{"compound": "decomposition of adsorbed SiH₂F₂ to adsorbed SiHF₂ and adsorbed H on the silicon-terminated (101̄1) face of hexagonal MoSi₂", "method": "rev-vdW-DF2", "remark": "the saddle is mainly another motion than the bond's breaking", "Si-H distance in the transition state (breaking bond) [Å]": 1.51, "magnitude of the transition state's imaginary frequency (rigid slab) [cm-1]": 46, "net Bader charge on the adsorbate in the transition state [e]": -0.06, "zero-point correction to the forward barrier [eV]": -0.02}
{"compound": "H scission step SiHOC(CF₃)(CHC(CF₃)(O))* → SiOC(CF₃)(CHC(CF₃)(O))* + H* on the (111) facet of Ir", "method": "rev-vdW-DF2", "Si-H distance in the transition state (breaking bond) [Å]": 1.58, "magnitude of the transition state's imaginary frequency (rigid slab) [cm-1]": 475, "net Bader charge on the adsorbate in the transition state [e]": 0.29, "zero-point correction to the forward barrier [eV]": -0.04}
{"compound": "bond scission of adsorbed SiH₃OH that gives SiH₂OH* and H* on molybdenum (321)", "method": "rev-vdW-DF2", "remark": "it probably has a faster way to split", "Si-H distance in the transition state (breaking bond) [Å]": 2.01, "magnitude of the transition state's imaginary frequency (rigid slab) [cm-1]": 519, "net Bader charge on the adsorbate in the transition state [e]": -0.73, "zero-point correction to the forward barrier [eV]": -0.11}
{"compound": "TiSi₂(131) surface step SiH₂Br₂(ad) → SiHBr₂(ad) + H(ad) (Strukturbericht C54, Si/Ti-terminated, cell edges a < b < c)", "method": "rev-vdW-DF2", "remark": "the barrier may be too low, as DFT didn't follow the whole path; it probably has a faster way to split", "Si-H distance in the transition state (breaking bond) [Å]": 2.15, "magnitude of the transition state's imaginary frequency (rigid slab) [cm-1]": 648, "net Bader charge on the adsorbate in the transition state [e]": -1.15, "zero-point correction to the forward barrier [eV]": -0.09}
{"compound": "loss of one H atom from adsorbed SiH₂ to the surface, forming SiH* and H*, on Si-terminated NbSi₂(101̄2)", "method": "rev-vdW-DF2", "Si-H distance in the transition state (breaking bond) [Å]": 1.97, "magnitude of the transition state's imaginary frequency (rigid slab) [cm-1]": 422, "net Bader charge on the adsorbate in the transition state [e]": -0.40, "zero-point correction to the forward barrier [eV]": -0.06}
{"compound": "SiH* + * → H* + Si* on Ni(111), with * a surface site", "method": "rev-vdW-DF2", "remark": "the saddle is mainly another motion than the bond's breaking", "Si-H distance in the transition state (breaking bond) [Å]": 1.54, "magnitude of the transition state's imaginary frequency (rigid slab) [cm-1]": 628, "net Bader charge on the adsorbate in the transition state [e]": 0.40, "zero-point correction to the forward barrier [eV]": -0.05}
{"compound": "loss of one H atom from adsorbed SiH₂F₂ to the surface, forming SiHF₂* and H*, on Si-terminated NiSi₂(111)", "method": "rev-vdW-DF2", "Si-H distance in the transition state (breaking bond) [Å]": 1.67, "magnitude of the transition state's imaginary frequency (rigid slab) [cm-1]": 306, "net Bader charge on the adsorbate in the transition state [e]": -0.29, "zero-point correction to the forward barrier [eV]": -0.09}
{"compound": "the reaction Si3H8* → SiH3SiHSiH3* + H* on Ru/Si-terminated CsCl-type RuSi(110) precovered with 1.2 dmbd per nm²", "system": "1.7 nm² cell, dmbd: 2,3-dimethylbutadiene", "method": "rev-vdW-DF2", "remark": "the surface itself rearranges", "Si-H distance in the transition state (breaking bond) [Å]": 2.28, "magnitude of the transition state's imaginary frequency (rigid slab) [cm-1]": 124, "net Bader charge on the adsorbate in the transition state [e]": 0.10, "zero-point correction to the forward barrier [eV]": -0.05}
{"compound": "SiHN(CH₃)₂(ads) → SiN(CH₃)₂(ads) + H(ads) on Si-terminated tetragonal WSi₂(112)", "method": "rev-vdW-DF2", "remark": "the barrier may be too low, as DFT didn't follow the whole path", "Si-H distance in the transition state (breaking bond) [Å]": 2.15, "magnitude of the transition state's imaginary frequency (rigid slab) [cm-1]": 76, "net Bader charge on the adsorbate in the transition state [e]": -0.42, "zero-point correction to the forward barrier [eV]": -0.05}
{"compound": "the reaction SiH3OC(CH3)(CHC(CH3)(O))* → SiH2OC(CH3)(CHC(CH3)(O))* + H* on Co/Si-terminated CoSi2(110)", "method": "rev-vdW-DF2", "remark": "it probably has a faster way to split", "Si-H distance in the transition state (breaking bond) [Å]": 1.62, "magnitude of the transition state's imaginary frequency (rigid slab) [cm-1]": 332, "net Bader charge on the adsorbate in the transition state [e]": -1.56, "zero-point correction to the forward barrier [eV]": -0.08}
{"compound": "SiHI₂* ⟶ SiI₂* + H* at the Ni-terminated (100) facet of δ-phase Ni₂Si (lattice constants b < a < c)", "method": "rev-vdW-DF2", "Si-H distance in the transition state (breaking bond) [Å]": 2.63, "magnitude of the transition state's imaginary frequency (rigid slab) [cm-1]": 346, "net Bader charge on the adsorbate in the transition state [e]": 0.06, "zero-point correction to the forward barrier [eV]": -0.07}
{"compound": "elementary step SiHCH₃* → SiCH₃* + H* at the Co/Si-terminated (100) surface of CoSi", "method": "rev-vdW-DF2", "Si-H distance in the transition state (breaking bond) [Å]": 2.55, "magnitude of the transition state's imaginary frequency (rigid slab) [cm-1]": 306, "net Bader charge on the adsorbate in the transition state [e]": 0.25, "zero-point correction to the forward barrier [eV]": -0.05}
{"compound": "bond scission of adsorbed SiHOH that gives SiOH* and H* on ruthenium (101̄1)", "method": "rev-vdW-DF2", "Si-H distance in the transition state (breaking bond) [Å]": 2.22, "magnitude of the transition state's imaginary frequency (rigid slab) [cm-1]": 238, "net Bader charge on the adsorbate in the transition state [e]": 0.41}
{"compound": "the reaction Si2H6* → SiH3SiH2* + H* on Sc/Si-terminated ScSi(010) (axes c < a < b)", "method": "rev-vdW-DF2", "Si-H distance in the transition state (breaking bond) [Å]": 2.04, "magnitude of the transition state's imaginary frequency (rigid slab) [cm-1]": 324, "net Bader charge on the adsorbate in the transition state [e]": -1.28, "zero-point correction to the forward barrier [eV]": -0.06}
{"compound": "loss of one H atom from adsorbed SiHF₂ to the surface, forming SiF₂* and H*, on Si-terminated Mo₃Si(110)", "method": "rev-vdW-DF2", "Si-H distance in the transition state (breaking bond) [Å]": 2.81, "magnitude of the transition state's imaginary frequency (rigid slab) [cm-1]": 28, "net Bader charge on the adsorbate in the transition state [e]": -0.38, "zero-point correction to the forward barrier [eV]": -0.05}
{"compound": "surface reaction SiH₄* + F* → SiH₃* + HF* on the Si-terminated TaSi₂(101̄2) surface", "method": "rev-vdW-DF2", "remark": "the surface itself rearranges; the barrier may be far too high, as the path may not begin at the reactant's lowest pose", "Si-H distance in the transition state (breaking bond) [Å]": 2.04, "H-F distance in the transition state (forming bond) [Å]": 1.21, "magnitude of the transition state's imaginary frequency (rigid slab) [cm-1]": 1011, "net Bader charge on the adsorbate in the transition state [e]": -1.19, "zero-point correction to the forward barrier [eV]": -0.13}
{"compound": "reaction cyclo[C(CH2CH3)(SiH3)CHCHCHCH]* → cyclo[C(CH2CH3)(SiH2)CHCHCHCH]* + H* on Ni/Si-terminated NiSi(010) (axes b < a < c)", "method": "rev-vdW-DF2", "Si-H distance in the transition state (breaking bond) [Å]": 2.17, "magnitude of the transition state's imaginary frequency (rigid slab) [cm-1]": 443, "net Bader charge on the adsorbate in the transition state [e]": -1.22, "zero-point correction to the forward barrier [eV]": -0.05}
{"compound": "SiH* + * → H* + Si* on Rh(211), with * a surface site", "method": "rev-vdW-DF2", "Si-H distance in the transition state (breaking bond) [Å]": 2.02, "magnitude of the transition state's imaginary frequency (rigid slab) [cm-1]": 297, "net Bader charge on the adsorbate in the transition state [e]": 0.64, "zero-point correction to the forward barrier [eV]": -0.06}
{"compound": "surface reaction cyclo[C(CH₃)(SiH)CHCHCHCH](ads) → cyclo[C(CH₃)(Si)CHCHCHCH](ads) + H(ads) on PtSi(011) (Si termination, b < a < c setting)", "method": "rev-vdW-DF2", "Si-H distance in the transition state (breaking bond) [Å]": 1.81, "magnitude of the transition state's imaginary frequency (rigid slab) [cm-1]": 661, "net Bader charge on the adsorbate in the transition state [e]": -0.77, "zero-point correction to the forward barrier [eV]": -0.10}
{"compound": "elementary step SiH₂* → SiH* + H* on the Si-terminated (011) surface of MnP-type RhSi (axes b < a < c)", "method": "rev-vdW-DF2", "remark": "the saddle has no imaginary mode on a rigid slab", "Si-H distance in the transition state (breaking bond) [Å]": 1.71, "net Bader charge on the adsorbate in the transition state [e]": 0.26, "zero-point correction to the forward barrier [eV]": -0.06}
{"compound": "SiHBr₃(ads) → SiBr₃(ads) + H(ads) on TiSi(210) (Si termination, b < c < a setting)", "method": "rev-vdW-DF2", "remark": "it probably has a faster way to split", "Si-H distance in the transition state (breaking bond) [Å]": 1.78, "magnitude of the transition state's imaginary frequency (rigid slab) [cm-1]": 40, "net Bader charge on the adsorbate in the transition state [e]": -0.95, "zero-point correction to the forward barrier [eV]": -0.04}
{"compound": "the reaction SiHCl* → SiCl* + H* on Cu(111)", "method": "rev-vdW-DF2", "Si-H distance in the transition state (breaking bond) [Å]": 1.96, "magnitude of the transition state's imaginary frequency (rigid slab) [cm-1]": 444, "net Bader charge on the adsorbate in the transition state [e]": 0.04, "zero-point correction to the forward barrier [eV]": -0.08}
{"compound": "SiH₃F* dissociation to SiH₂F* + H* on Si-terminated IrSi(011) (cell axes ordered b < a < c)", "method": "rev-vdW-DF2", "remark": "it probably has a faster way to split; DFT didn't follow the whole path; the saddle is mainly another motion than the bond's breaking", "Si-H distance in the transition state (breaking bond) [Å]": 1.53, "magnitude of the transition state's imaginary frequency (rigid slab) [cm-1]": 24, "net Bader charge on the adsorbate in the transition state [e]": 0.02, "zero-point correction to the forward barrier [eV]": -0.01}